Computed values

## InGaN2 (P-4m2), temperature: 300, carriers: electrons, doping: 19
AMSET in r2SCAN with spin-orbit coupling results
μn at 300 K from AMSET: 3469 cm² V⁻¹ s⁻¹
AMSET thermopower at n = 10¹⁹ cm⁻³ and T = 300 K: -59 μV K⁻¹
AMSET-calculated power factor (PF) at 300 K, maximised over electron concentration: 6.0 μW/(cm K²)